* Zr3S (space group Cmcm, No. 63): DFT (r2SCAN) phonon-limited resistivity at 300 K 67.0 μΩ cm
* InAsO4 (indium(III) arsenate) (space group Cmcm, No. 63): DFT (r2SCAN) static permittivity 9.4
* RbErS2 (space group R-3m, No. 166): r2SCAN and r2SCAN+rVV10 highest polar longitudinal frequency 300 cm-1
* WGe2 (tungsten digermanide) (space group Pnma, No. 62): DFT (r2SCAN) (remark: without LO-TO splitting) top optical phonon 282 cm-1
* NaLi2Ba3H9 (space group P-3m1, No. 164), at a temperature of 300 K: DFT (r2SCAN) frequency below which heat is carried in 100 nm grains (50%) 61 cm-1, frequency below which heat is carried in 100 nm grains (90%) 116 cm-1
* ZnIn2Se4 (space group I-4): DFT (r2SCAN) powder d 33.4 pm/V, largest d with pump and harmonic polarised alike 45.6 pm/V, Miller ratio 0.165 pm/V
* Ti3TaC4 (space group Pm-3m): PBEsol + spin-orbit coupling phonon-limited resistivity at 300 K 14.0 μΩ cm
* HgGeSe (space group C2/m, No. 12): HSE06 + spin-orbit coupling undoped carriers of each sign (300 K) 2.8e+20 per cm³, undoped carriers of each sign (600 K) 3e+20 per cm³, undoped carriers of each sign (900 K) 3.4e+20 per cm³